First-principles data

vacancy-compensated Ho-doped Pca2₁ Hf0.5Zr0.5O2, Ho on 12.5% of cation sites and vacancies on 3.12% of O sites, stress-free, Hf14Zr14Ho4O62 SQS supercell, one configuration by LDA (remark: not checked against measurements; 4f levels left out) → computed band gap (counting any defect levels) 3.73 eV